- ordered KLi2P0.5Sb0.5 (Pmm2): HISS electron effective mass 0.31 m_e
- La2Ni8PtSi (Immm): DFT (PBEsol) calculated band gap 0.00 eV
- CaMgTl2I6 (Pm): r2SCAN+rVV10+SOC volume per atom 38.8 Å3/atom
- ordered In0.25Al0.75P0.5Sb0.5 (Cm): BEEF-vdW hole conductivity effective mass (directional harmonic mean) 0.193 m_e
- Sn2GePb5 (Cmm2): rev-vdW-DF2 density of states within about 0.2 eV of the Fermi energy 0.251 states/eV per atom
- TlPO4 (Cmcm): r2SCAN meta-GGA Debye temperature from elastic wave velocities 340.3 K
- Ca2SnSe2S (Imm2), +0.75% biaxial strain in the (001) plane: DFT (PBEsol) frequency of the lowest Γ-point optical mode (negative values denote imaginary frequencies) 53.80 cm-1
- In2CuO4 (P4/ncc), using the Bi2CuO4 cell parameters: r2SCAN meta-GGA frequency of the lowest Γ-point optical mode (negative values denote imaginary frequencies) 30.92 cm-1